{"compound": "AlB2N2P", "space_group": "P3m1, no. 156", "system": "-0.75% biaxial strain in the (0001) plane", "method": "r2SCAN meta-GGA", "strain-induced change in total energy [meV atom⁻¹]": 1.834, "half-trace of the in-plane stress tensor (compression negative) [GPa]": -3.800}
{"compound": "alpha-aluminum fluoride", "system": "+3% biaxial strain in the (0001) plane, other dimensions held", "method": "PET-OMat-S (machine-learned potential)", "remark": "doubtful", "strain-induced change in total energy [meV atom⁻¹]": 3.060, "half-trace of the in-plane stress tensor (compression negative) [GPa]": 2.692}
{"compound": "B4 zinc oxide", "system": "-2.4% biaxial strain in the (0001) plane, other dimensions held", "method": "rigid-ion Morse (force field)", "strain-induced change in total energy [meV atom⁻¹]": 15.82, "half-trace of the in-plane stress tensor (compression negative) [GPa]": -9.629}
{"compound": "silicon carbide", "space_group": "P3m1, no. 156", "system": "+1.5% biaxial strain in the (0001) plane, other dimensions held", "method": "PET-OMat-S (machine-learned potential)", "strain-induced change in total energy [meV atom⁻¹]": 7.578, "half-trace of the in-plane stress tensor (compression negative) [GPa]": 7.192}